We ran PBE on MnFePd2 (I-4m2) (on the lattice of MnFeNi2) and found that its electronic density of states near the Fermi level (within about 0.2 eV) is 1.008 states/eV per atom, its mean magnitude of the group velocity on the Fermi surface is 2.690 10⁵ m/s, its degree of spin polarisation around E_F is -26.66 % and its maximum local spin moment is 3.191 μB.

We ran PBEsol on Ba2LaCu2NbO8 (P4/mmm) and found that its average volume per atom is 13.3 Å3/atom.

We ran PBEsol on NaBiO2 (R-3m) and found that its orientationally averaged effective hole mass (harmonic average) is 2.623 mₑ.

We ran PBEsol on ZrNb2IrSi4 (Pm) and found that its electronic density of states near the Fermi level (within about 0.2 eV) is 0.563 states/eV per atom.